a-Si33.7Al7.4O20N38.9
functional: r2SCAN+rVV10
remark: a learned potential made the glass
mass density: 2.925 g/cm3
modulus of elasticity in tension: 197 GPa
cation coordination number (mean): 4.04
avg. bond length: 1.736 Å
formation energy per atom (E_form): -1.67 eV/atom

a-Ti-Pb-W-O (cation ratio Ti:Pb:W = 84:8:8)
functional: r2SCAN+rVV10
remark: a learned potential made the glass
mass density: 4.768 g/cm3
modulus of elasticity in tension: 99.5 GPa
cation coordination number (mean): 5.74
avg. bond length: 2.003 Å
formation energy per atom (E_form): -3.08 eV/atom

Fe-Co-B amorphous alloy (31 at.% Co and 20 at.% B, balance Fe)
functional: DFT (r2SCAN)
remark: a learned potential made the glass
mass density: 7.710 g/cm3
average coordination number: 12.3
avg. bond length: 2.454 Å
formation energy per atom (E_form): 0.00833 eV/atom

a-Ge3Te2S5
functional: r2SCAN+rVV10
remark: a learned potential made the glass
mass density: 3.555 g/cm3
modulus of elasticity in tension: 19.3 GPa
average coordination number: 2.60
avg. bond length: 2.336 Å
formation energy per atom (E_form): -0.204 eV/atom

a-Si28.9Al12.4O23.5N35.2
functional: r2SCAN+rVV10
remark: a learned potential made the glass
mass density: 2.922 g/cm3
modulus of elasticity in tension: 186 GPa
cation coordination number (mean): 4.05
avg. bond length: 1.749 Å
formation energy per atom (E_form): -1.82 eV/atom

Co-Fe-B-Ga amorphous alloy (36 at.% Fe, 20 at.% B and 8 at.% Ga, balance Co)
functional: DFT (r2SCAN)
remark: a learned potential made the glass
mass density: 7.825 g/cm3
average coordination number: 12.1
avg. bond length: 2.455 Å
formation energy per atom (E_form): -0.0163 eV/atom

a-GeTe4Se5
functional: r2SCAN+rVV10
remark: a learned potential made the glass
mass density: 4.948 g/cm3
modulus of elasticity in tension: 17.4 GPa
average coordination number: 2.30
avg. bond length: 2.546 Å
formation energy per atom (E_form): 0.0160 eV/atom

a-S-Ge (24 at.% Ge, balance S)
functional: a learned potential
mass density: 2.241 g/cm3
total atom concentration: 32.29 atoms/nm³
average coordination number: 2.487